DFT results

| Crystal | Space group | System | Theory | Calculated lowest direct bandgap [eV] |
|---|---|---|---|---|
| BeHgS₂ | I-42d, no. 122 | - | r²SCAN | 1.896 |
| (100) Cs₂CaI₄ surface | I4/mmm, no. 139 | 9.1 Å film | HSE06 | 4.473 |